Computed values

HfTa$_{2}$Al$_{2}$, thin film exposing the (100) face, thickness t ≈ 11 Å (ordered-cell indices), Ga substitution at the outermost Al sites by mBEEF → work function 4.2 eV
Mg$_{5}$Rh$_{6}$Bi, thin film exposing the (010) face, t$_{film}$ ≈ 13 Å, surface ∥ parent {110}_cubic by GGA-PBEsol → work function 4.3 eV
D019 MoIr$_{3}$, (10$\bar{1}$0) surface, 9.5 Å slab by HSE → work function 5.0 eV
NbPtSi in Pnma, (010) surface, 3.8 Å slab by GGA-PBEsol → work function 4.6 eV
InSiTe$_{3}$, Ga on the Si site (Ga$_\text{Si}$) in a sheet, site fraction 1/6 by HISS → work function 5.9 eV
MnFe$_{3}$PtNi$_{3}$ in P4mm, (110) surface, 7.3 Å slab by HSE → work function 4.4 eV
CoPt, thin film exposing the (001) face, approximately 7 Å thick, with Rh on the outermost Pt sites by DFT-LDA → work function 5.5 eV
Nb$_{6}$CN$_{2}$, thin film exposing the (10$\bar{1}$0) face, thickness t ≈ 9 Å (ordered-cell indices), Ti substitution at the outermost Nb sites by HSE → work function 2.9 eV